Q: What does an optimally tuned hybrid (PBE-based) give for rhombohedral zinc gallium oxide Zn2Ga2O5 [R3m]?
A: The tuned short-range Hartree–Fock exchange fraction is 27.2 % and the Wannier function spread (tuning orbital) is 0.99 Å².

Task: estimate the an optimally tuned hybrid (PBE-based) result for NaBiO2 [C2/c].
Answer: tuned short-range Hartree–Fock exchange fraction 21.1 % and Wannier function spread (tuning orbital) 1.07 Å²

Q: What does an optimally tuned hybrid (PBE-based) give for Ag2GeTeS2 [Cc]?
A: The tuned short-range Hartree–Fock exchange fraction is 30.7 % and the Wannier function spread (tuning orbital) is 2.93 Å².

Q: What does an optimally tuned hybrid (PBE-based) give for tetragonal sodium gallium telluride NaGaTe2 [I4/mcm]?
A: The tuned short-range Hartree–Fock exchange fraction is 31.2 % and the Wannier function spread (tuning orbital) is 2.96 Å².

Task: estimate the an optimally tuned hybrid (PBE-based) result for tetragonal ZnAg2SiTe4 [I-4].
Answer: tuned short-range Hartree–Fock exchange fraction 31.9 % and Wannier function spread (tuning orbital) 3.14 Å²

Q: What does an optimally tuned hybrid (PBE-based) give for orthorhombic cesium sodium gold sulfide CsNa2AuS2 [Pnnm]?
A: The tuned short-range Hartree–Fock exchange fraction is 35.8 % and the Wannier function spread (tuning orbital) is 3.01 Å².

Q: What does an optimally tuned hybrid (PBE-based) give for monoclinic calcium tin sulfide CaSn3S4 [Cm]?
A: The tuned short-range Hartree–Fock exchange fraction is 22.1 % and the Wannier function spread (tuning orbital) is 2.45 Å².

Q: What does an optimally tuned hybrid (PBE-based) give for elpasolite YNaCs2F6?
A: The tuned short-range Hartree–Fock exchange fraction is 43.0 % and the Wannier function spread (tuning orbital) is 1.30 Å².

Task: estimate the an optimally tuned hybrid (PBE-based) result for beta-GeS2.
Answer: tuned short-range Hartree–Fock exchange fraction 32.3 % and Wannier function spread (tuning orbital) 1.91 Å²

Task: estimate the an optimally tuned hybrid (PBE-based) result for kesterite Ag2ZnGeS4 [I-4].
Answer: tuned short-range Hartree–Fock exchange fraction 27.1 % and Wannier function spread (tuning orbital) 2.24 Å²

Q: What does an optimally tuned hybrid (PBE-based) give for monoclinic barium bismuth fluoride BaBi2F8 [C2/m]?
A: The tuned short-range Hartree–Fock exchange fraction is 36.5 % and the Wannier function spread (tuning orbital) is 0.70 Å².

Task: estimate the an optimally tuned hybrid (PBE-based) result for trigonal calcium zinc nitride CaZn2N2 [P-3m1].
Answer: tuned short-range Hartree–Fock exchange fraction 16.2 % and Wannier function spread (tuning orbital) 2.65 Å²

Task: estimate the an optimally tuned hybrid (PBE-based) result for orthorhombic silver cadmium gallium telluride AgCdGaTe3 [C2221].
Answer: tuned short-range Hartree–Fock exchange fraction 30.4 % and Wannier function spread (tuning orbital) 3.16 Å²

Task: estimate the an optimally tuned hybrid (PBE-based) result for alpha-Ga4GeO8.
Answer: tuned short-range Hartree–Fock exchange fraction 27.0 % and Wannier function spread (tuning orbital) 0.93 Å²

Q: What does an optimally tuned hybrid (PBE-based) give for monoclinic bismuth tungsten oxide Bi2WO6 [C2/m]?
A: The tuned short-range Hartree–Fock exchange fraction is 17.4 % and the Wannier function spread (tuning orbital) is 2.05 Å².

Q: What does an optimally tuned hybrid (PBE-based) give for Ag2Ga2Te3Se [C2]?
A: The tuned short-range Hartree–Fock exchange fraction is 30.1 % and the Wannier function spread (tuning orbital) is 3.19 Å².

Q: What does an optimally tuned hybrid (PBE-based) give for tetragonal cesium lithium zinc telluride CsLiZnTe2 [I-4m2]?
A: The tuned short-range Hartree–Fock exchange fraction is 34.6 % and the Wannier function spread (tuning orbital) is 3.28 Å².

Task: estimate the an optimally tuned hybrid (PBE-based) result for ilmenite-type MgGeO3.
Answer: tuned short-range Hartree–Fock exchange fraction 28.3 % and Wannier function spread (tuning orbital) 0.86 Å²

Task: estimate the an optimally tuned hybrid (PBE-based) result for PbSb2O6-type CaSb2O6 [P-31m].
Answer: tuned short-range Hartree–Fock exchange fraction 26.8 % and Wannier function spread (tuning orbital) 0.93 Å²

Task: estimate the an optimally tuned hybrid (PBE-based) result for BiAsO4 [P21/c].
Answer: tuned short-range Hartree–Fock exchange fraction 25.7 % and Wannier function spread (tuning orbital) 0.91 Å²

Task: estimate the an optimally tuned hybrid (PBE-based) result for TiBe8Si7As4P12 [P1].
Answer: tuned short-range Hartree–Fock exchange fraction 17.2 % and Wannier function spread (tuning orbital) 2.89 Å²

Q: What does an optimally tuned hybrid (PBE-based) give for SrCu2GeSe4 [Ama2]?
A: The tuned short-range Hartree–Fock exchange fraction is 32.5 % and the Wannier function spread (tuning orbital) is 2.44 Å².

Q: What does an optimally tuned hybrid (PBE-based) give for rhombohedral MgSb2Te4 [R-3m]?
A: The tuned short-range Hartree–Fock exchange fraction is 24.6 % and the Wannier function spread (tuning orbital) is 4.90 Å².

Task: estimate the an optimally tuned hybrid (PBE-based) result for Cd4BeSe5 [I-4].
Answer: tuned short-range Hartree–Fock exchange fraction 33.8 % and Wannier function spread (tuning orbital) 2.97 Å²